Zr$_4$CoBi$_2$ (No. 140) | r2SCAN | Bi 6p orbital occupancy per atom 3.6 | E$_F$-referenced center of mass of the occupied Bi 6p partial DOS -2.79 eV
Sn6Se5S (C2/m) | r2SCAN+rVV10 | Sn 5s orbital occupancy per atom 1.9 | E$_F$-referenced center of mass of the occupied Sn 5s partial DOS -6.40 eV | Sn 5p orbital occupancy per atom 1.7 | Se 4p orbital occupancy per atom 4.5 | E$_F$-referenced center of mass of the occupied Se 4p partial DOS -3.70 eV | S 3p orbital occupancy per atom 4.6
Ca2AgSn2 (P4/mbm) | r2SCAN | Ag 4d orbital occupancy per atom 9.8 | E$_F$-referenced center of mass of the occupied Ag 4d partial DOS -4.93 eV | Sn 5s orbital occupancy per atom 1.7 | E$_F$-referenced center of mass of the occupied Sn 5s partial DOS -7.24 eV | Sn 5p orbital occupancy per atom 3.6 | E$_F$-referenced center of mass of the occupied Sn 5p partial DOS -2.06 eV
Cs$_2$La$_2$PaSe$_6$ (No. 12) | r2SCAN+rVV10 | Cs 5p orbital occupancy per atom 6.0 | occupied Cs 5p band centre relative to the VBM -9.50 eV | La 5d orbital occupancy per atom 1.7 | La 4f orbital occupancy per atom 0.2 | occupied La 4f band centre relative to the VBM -2.33 eV | Pa 6d orbital occupancy per atom 2.4
Ta2CSb2 (R-3m) | r2SCAN+rVV10 | Ta 5d orbital occupancy per atom 4.0 | E$_F$-referenced center of mass of the occupied Ta 5d partial DOS -3.55 eV | C 2p orbital occupancy per atom 3.3 | E$_F$-referenced center of mass of the occupied C 2p partial DOS -5.23 eV | Sb 5s orbital occupancy per atom 1.8 | E$_F$-referenced center of mass of the occupied Sb 5s partial DOS -9.00 eV
HoV6Sn6 (P6/mmm) | r2SCAN | Ho 5d orbital occupancy per atom 2.5 | E$_F$-referenced center of mass of the occupied Ho 5d partial DOS -2.34 eV | V 3d orbital occupancy per atom 4.0 | E$_F$-referenced center of mass of the occupied V 3d partial DOS -1.41 eV | Sn 5s orbital occupancy per atom 1.4 | E$_F$-referenced center of mass of the occupied Sn 5s partial DOS -7.67 eV
LaY$_5$Al$_6$ (No. 71) | r2SCAN | La 5d orbital occupancy per atom 2.5 | E$_F$-referenced center of mass of the occupied La 5d partial DOS -2.10 eV | La 4f orbital occupancy per atom 0.2 | E$_F$-referenced center of mass of the occupied La 4f partial DOS -1.19 eV | Y 4d orbital occupancy per atom 2.2 | E$_F$-referenced center of mass of the occupied Y 4d partial DOS -2.11 eV
Zr$_3$Cu$_2$AuAl$_3$ (No. 189) | r2SCAN | Al 3p orbital occupancy per atom 2.6 | E$_F$-referenced center of mass of the occupied Al 3p partial DOS -3.21 eV